Computed values

Calculations on wurtzite MgTe in No. 186 with optB88-vdW yield a lowest q = 0 optical phonon frequency ν_opt (minus sign if imaginary) of 50.33 cm^-1.

Calculations on YBiSbO4Br in I4/mmm (+1.5% biaxial strain in the (001) plane, other dimensions held) with PET-OMat-S (machine-learned potential) yield a lowest q = 0 optical phonon frequency ν_opt (minus sign if imaginary) of 48.24 cm^-1.